PtCuAl4 in C2/m, (001) surface, 14.1 Å film by r2SCAN meta-GGA => surface energy 1.88 J/m2
Ag$_{2}$BaSn$_{2}$(100) surface in I4/mmm, d$_{slab}$ = 7.2 Å by r2SCAN meta-GGA => surface energy 0.76 J/m2